Computed values

antipolar Pbca HfO2 (010) slab in vacuum (2 cation layers), hkl relative to a 10.0 Å × 5.2 Å × 5.0 Å cell, unpassivated
functional: r²SCAN+rVV10
remark: not checked against measurements; the film left that phase as it relaxed, and what it became depends on the search
average nearest-neighbour bond length in cation plane 1 counted inwards from the surface (mean of upper and lower faces): 2.049 Å

a free-standing (-111) film of 4 cation layers cut from monoclinic (P21/c) ZrO2, bare
functional: r²SCAN+rVV10
remark: not checked against measurements
average nearest-neighbour bond length in cation plane 1 counted inwards from the surface (mean of upper and lower faces): 2.123 Å
average nearest-neighbour bond length in cation plane 2 counted inwards from the surface (mean of upper and lower faces): 2.143 Å